DFT results

Co4Ni3(0 0 1) surface in Immm, terminated by a half layer of Ni, with Co, Ni, Co and Co beneath by r2SCAN => surface energy γ 2.7 J/m2
NpPt(0 0 1) surface in Cmcm, NpPt-terminated, with NpPt beneath by r2SCAN => surface energy γ 1.3 J/m2
Sc2MgPd4Al in P4/mmm, (001) surface, ending in half a plane of ScMg over 2 Pd by r2SCAN => surface energy γ 1.7 J/m2
Au2InGa2 in P63/mmc, (10-11) surface, ending in Ga over InGa by r2SCAN => surface energy γ 0.9 J/m2
Mn2CoSn3(0 1 0) surface in Cmmm, terminated by a half layer of CoSn, with Sn beneath by r2SCAN => surface energy γ 1.0 J/m2
Fe5Si3(1 0 0) surface in Im-3m, terminated by a half layer of Fe, with FeSi3 beneath by r2SCAN => surface energy γ 2.7 J/m2
Ta5Se8(1 1 -1) surface in C2/m, Se-terminated, with Se and TaSe2 beneath by r2SCAN => surface energy γ 0.4 J/m2
Zr4Fe4Si7(1 1 0) surface in I4/mmm, terminated by a half layer of Si, with a half layer of Fe, a half layer of Si and 2 Si beneath by r2SCAN => surface energy γ 2.2 J/m2
InNb3O9(0 0 1) surface in P21, terminated by 2 O, with In, O and O beneath by r2SCAN => surface energy γ 1.0 J/m2
Al4TiO8(0 0 1) surface in C2/m, O-terminated, with Al beneath by r2SCAN => surface energy γ 1.5 J/m2
α-ZnP2O6(1 0 0) surface, terminated by a half layer of Zn, with O beneath by r2SCAN => surface energy γ 0.8 J/m2
Li2LaTa2O7(1 0 1) surface in I4/mmm, terminated by a half layer of La, with O beneath by r2SCAN => surface energy γ 1.2 J/m2
Ag2InGaTe4(1 0 2) surface in I-42m, Ag2InGaTe4-terminated, with Ag2InGaTe4 beneath by r2SCAN+rVV10 => surface energy γ 0.4 J/m2
kesterite Ag2ZnSiSe4(1 1 0) surface, terminated by a half layer of AgZn, with Se beneath by r2SCAN => surface energy γ 0.5 J/m2
Pd5GaP(1 0 0) surface in P4/mmm, terminated by a half layer of Pd2Ga, with Pd3P beneath by r2SCAN => surface energy γ 1.5 J/m2
LaInWO6(10-10) surface in P-31c, terminated by In (out of InW), with 2 O, 2 O, W (out of InW) and 2 O beneath by r2SCAN => surface energy γ 1.1 J/m2
ZrSi2O6(1 1 0) surface in C2/c, O-terminated, with ZrO beneath by r2SCAN => surface energy γ 1.0 J/m2
HgAs2(0 0 1) surface in C2/m, As-terminated, with Hg beneath by r2SCAN+rVV10 => surface energy γ 0.2 J/m2
PtCu4(1 1 0) surface in I4/m, Cu-terminated, with Cu and Pt beneath by r2SCAN => surface energy γ 1.8 J/m2
Cd2ZnS3(1 0 0) surface in Imm2, Cd2ZnS3-terminated, with Cd2ZnS3 beneath by r2SCAN => surface energy γ 0.5 J/m2
LaTiNbIr2 in I-4m2, (001) surface, ending in half a plane of La over Ir by r2SCAN => surface energy γ 1.6 J/m2
Ta2Co2AlSb in I-42d, (110) surface, ending in Ta2Co2AlSb over Ta2Co2AlSb by r2SCAN => surface energy γ 2.5 J/m2
LiSrP3O9(0 1 1) surface in P-1, Li-terminated, with a half layer of O, SrO and O beneath by r2SCAN => surface energy γ 0.6 J/m2
MgVN2(1 0 -1) surface in P2/c, MgVN2-terminated, with MgVN2 beneath by r2SCAN => surface energy γ 1.1 J/m2